First-principles data

| formula | symmetry | system | functional | remark | total magnetic moment per atom [μB/atom] |
|---|---|---|---|---|---|
| SrVF6 | R-3m | (0001)-layered antiferromagnetic order | optB88-vdW | - | 0.0 |
| CrInTe4 | P2/m | -4.5% uniaxial strain along [010] | M06-SX | - | 0.0 |
| Fe7Ni2 | P-3m1 | (0001) in-plane biaxial strain of +1.2% | HSE | - | 2.5 |
| MnFeIr2Co2In2 | P-4m2 | P-4m2 order with 100% unlike pairs | vdW-DF2 | - | 1.1 |
| U2NiCdSn2 | P-6m2 | - | SOGGA11 | - | 0.0 |
| FePdPtAu5 | Pmm2 | - | HISS | not the ground state | 0.5 |
| FeNi9Cu2 | P4/mmm | under uniaxial strain of -1.2% in the [001] direction | r²SCAN | - | 0.7 |
| GdAg2In | Fm-3m | +4.5% shear, axes [110] and [001] | GGA-PBEsol | - | 1.8 |
| Nb3VO8 | Pmmm | -1.6% uniaxial strain along [100] | r²SCAN | - | 0.3 |
| TiFeNi2 | I4/mmm | - | GGA-PBEsol | - | 0.6 |
| Cu2CoI4 | Fmm2 | - | SCAN0 | - | 0.0 |
| Mn2PdAl3 | P4/mmm | (100)-layered antiferromagnetic order | GGA-PBEsol | - | 0.0 |
| Cr2Ru3Rh3Hg4 | Pmmm | - | SCAN+rVV10 | doubtful | 0.4 |
| Mg2GdPt9 | R-3m | - | PBEsol+SOC | - | 0.6 |
| Ba3Ta2CrO9 | P-3m1 | under uniaxial strain of +2% in the [0001] direction | GGA-PBEsol | - | 0.1 |
| cesium cobalt trichloride | P63/mmc | (0001) in-plane biaxial strain of +0.75% | r²SCAN | - | 0.6 |